Formula & Space group & Case & Method & Result \\
\hline
SnGe$_{3}$Si$_{6}$ & Imm2 & ε$_{biax}$ = -1.5% in the (100) plane & GFN1-xTB (tight binding) & minimum optical phonon frequency ω$_{min}$ at the Γ point (imaginary modes negative) 35.07 cm-1 \\
RuAl$_{2}$ & Fddd & at a pressure of 3 GPa & r2SCAN meta-GGA & atomic volume 13.5 Å3/atom \\